- La₇TmNb₂₄O₇₂ (Cm): r²SCAN mass density 5.16 g/cm³, decomposition energy ΔEd (compound minus competing phases) 34 meV per atom
- Ba3WN4 (Pbca): r2SCAN+rVV10 mass density 6.38 g/cm³, decomposition energy ΔEd (compound minus competing phases) -191 meV per atom, cohesive energy (E_coh) 5.47 eV/atom
- olivine LiScGeO₄: r2SCAN+rVV10 mass density 3.99 g/cm³, decomposition energy ΔEd (compound minus competing phases) 22 meV per atom, cohesive energy (E_coh) 5.76 eV/atom
- MgB12 (Fm-3m): r2SCAN+rVV10 mass density 2.51 g/cm³, decomposition energy ΔEd (compound minus competing phases) 90 meV per atom, cohesive energy (E_coh) 5.97 eV/atom [lab value: MgB12 (phase not stated): density 2.44 g/cm³ (pycnometry)]
- NbV5C3 (C2/m): r²SCAN mass density 6.10 g/cm³, decomposition energy ΔEd (compound minus competing phases) 106 meV per atom, cohesive energy (E_coh) 6.32 eV/atom, N(EF) 0.65 per eV per atom
- Bi₃NbO₇ (C222₁): r2SCAN+rVV10 mass density 8.54 g/cm³, decomposition energy ΔEd (compound minus competing phases) 17 meV per atom, cohesive energy (E_coh) 5.01 eV/atom
- Cs3TiTe3 (C2/m): r2SCAN+rVV10 mass density 4.41 g/cm³, decomposition energy ΔEd (compound minus competing phases) -1 meV per atom, cohesive energy (E_coh) 3.30 eV/atom
- La₃Ga (Pm-3m): r²SCAN mass density 6.73 g/cm³, decomposition energy ΔEd (compound minus competing phases) 72 meV per atom, cohesive energy (E_coh) 3.97 eV/atom, N(EF) 1.44 per eV per atom
- Mg2CdZnO4 (I-42m): r²SCAN mass density 4.71 g/cm³, decomposition energy ΔEd (compound minus competing phases) 99 meV per atom, cohesive energy (E_coh) 4.28 eV/atom
- MgZn₂O₃ (Cmc2₁): r²SCAN mass density 4.76 g/cm³, decomposition energy ΔEd (compound minus competing phases) 33 meV per atom, cohesive energy (E_coh) 4.24 eV/atom
- HoAgSeS (P3m1): r2SCAN+rVV10 mass density 6.57 g/cm³, decomposition energy ΔEd (compound minus competing phases) 41 meV per atom
- Zr₅In₃ (P6₃/mcm): r²SCAN mass density 7.21 g/cm³, decomposition energy ΔEd (compound minus competing phases) 39 meV per atom, cohesive energy (E_coh) 4.79 eV/atom, N(EF) 0.92 per eV per atom
- K2Cu3Ge5O14 (P-1): r2SCAN+U mass density 4.37 g/cm³, decomposition energy ΔEd (compound minus competing phases) 16 meV per atom
- TcFe₅Ga₄ (Pmmm): r²SCAN mass density 8.34 g/cm³, decomposition energy ΔEd (compound minus competing phases) 130 meV per atom, cohesive energy (E_coh) 4.14 eV/atom, N(EF) 0.37 per eV per atom
- Gd4Te7 (P-4m2): r²SCAN mass density 7.39 g/cm³, decomposition energy ΔEd (compound minus competing phases) 42 meV per atom, cohesive energy (E_coh) 4.38 eV/atom, N(EF) 0.10 per eV per atom
- Ba₃Sn₂P₄ (P2₁/c): r2SCAN+rVV10 mass density 4.63 g/cm³, decomposition energy ΔEd (compound minus competing phases) -35 meV per atom, cohesive energy (E_coh) 4.05 eV/atom
- SrMg₅ (Pmma): r²SCAN mass density 2.06 g/cm³, decomposition energy ΔEd (compound minus competing phases) 89 meV per atom, cohesive energy (E_coh) 1.71 eV/atom, N(EF) 0.48 per eV per atom
- Sc₂Ti₂N₃ (R-3m): r²SCAN mass density 4.57 g/cm³, cohesive energy (E_coh) 6.37 eV/atom, N(EF) 0.383 per eV per atom
- TbPd₃Au₂ (Cmmm): r²SCAN mass density 13.92 g/cm³, decomposition energy ΔEd (compound minus competing phases) 5 meV per atom, N(EF) 0.29 per eV per atom
- Sn₃O₄ (P2₁/c): r2SCAN+rVV10 mass density 6.18 g/cm³, decomposition energy ΔEd (compound minus competing phases) 25 meV per atom, cohesive energy (E_coh) 4.76 eV/atom
- GaGeS (P-3m1): r2SCAN+rVV10 mass density 4.37 g/cm³, decomposition energy ΔEd (compound minus competing phases) 50 meV per atom, cohesive energy (E_coh) 3.86 eV/atom
- 6H-perovskite NaBa₃Ir₂O₉: r²SCAN mass density 7.38 g/cm³, decomposition energy ΔEd (compound minus competing phases) -37 meV per atom, cohesive energy (E_coh) 5.09 eV/atom
- pyrite-type MgSe₂: r2SCAN+rVV10 mass density 4.53 g/cm³, decomposition energy ΔEd (compound minus competing phases) -22 meV per atom, cohesive energy (E_coh) 3.41 eV/atom
- Hf₄Co₇Ge₆ (Im-3m): r²SCAN mass density 10.93 g/cm³, decomposition energy ΔEd (compound minus competing phases) -36 meV per atom, cohesive energy (E_coh) 5.32 eV/atom, N(EF) 0.37 per eV per atom